Simulation summary

AlN(0001) with 3/4 ML of F (1 ML = one per top-layer Al atom), F atom (bonded to W, and to Al of the surface; one of 2 alike) of intact adsorbed WF6, coverage 1.00 per nm²
functional: r²SCAN+rVV10
remark: the slab has an unscreened polarization field; a bond of the surface opens
bond length F-W: 2.08 Å
bond length F-Al (to the surface): 1.82 Å
height above the adsorbate-free surface's top heavy atom: 0.0 Å

Ge(100)-(2×1), with one OH and one H on each dimer, and every OH on the same side of the row, F atom (in F5W; bonded to W; accepting an H bond from O; one of 4 alike) of the adsorbed product of the step O-H* + WF6 → O-WF5* + HF, coverage 0.78 per nm²
functional: r²SCAN+rVV10
remark: the product may have lower forms
bond length F-W: 1.88 Å
hydrogen-bond length from H to its acceptor (accepted from O): 1.96 Å
height above the adsorbate-free surface's top heavy atom: 1.6 Å

amorphous Si<sub>3</sub>N<sub>4</sub> (F: 4.3 nm⁻², NH: 4.3 nm⁻²), F atom (in F5W; bonded to W; one of 5 alike) of reacted WF6 (split into F5W (on N) and F (on Si)), coverage 0.86 per nm²
functional: r²SCAN+rVV10
remark: one small patch, and a learned potential made the glass; the surface is metastable, as it has a lower form; other products may be lower
bond length F-W: 1.84 Å
height above the adsorbate-free surface's top heavy atom: 1.5 Å